the dissociation of adsorbed MoO2Br2 into adsorbed MoO2Br and Br on H-precovered Mo(110) (5.3 H atoms per nm²) (1.12 nm² cell) was studied in harmonic transition-state theory on rev-vdW-DF2 (remark: this method missed its lab check on clean surfaces' barriers; it may split as it lands; may be too fast, as any rise to the separated fragments isn't counted), where its base-10 logarithm of the forward reaction rate constant in s⁻¹ at 200 °C equals 7.8, its base-10 logarithm of the forward reaction rate constant in s⁻¹ at 300 °C equals 8.6 and its base-10 logarithm of the forward reaction rate constant in s⁻¹ at 400 °C equals 9.2.
Al–F bond cleavage in adsorbed AlF on Rh(111), leaving Al* and F* was studied in harmonic transition-state theory on rev-vdW-DF2 (remark: this method missed its lab check on barriers), where its base-10 logarithm of the forward reaction rate constant in s⁻¹ at 200 °C equals -11.0, its base-10 logarithm of the forward reaction rate constant in s⁻¹ at 300 °C equals -6.9, its base-10 logarithm of the forward reaction rate constant in s⁻¹ at 400 °C equals -4.0, its log10 of the backward rate constant in site⁻¹ s⁻¹ at 300 °C and unit coverages equals 11.9 and its log10 of the reactive sticking coefficient at 300 °C equals 0.0.